DFT results

When an O atom (bonded to 2 Ga and 1 Zn; 2.08 Å from the defect) at interstitial H (charge -1; as a hydroxyl; nearest metals Zn at 2.5 Å, In at 2.7 Å, Ga at 2.9 Å, In at 3.0 Å and In at 3.0 Å) in InGaZnO4 (amorphous, quench rate = 270 K/ps) is calculated with LAK on r2SCAN geometries (remark: such values missed their lab check; a learned potential made the glass; it may ionize in a larger cell; metals trap two of the electrons, and in HSE06 such forms are almost never as stable as charge +1), the oxygen-17 quadrupolar coupling C_Q is 4.72 MHz.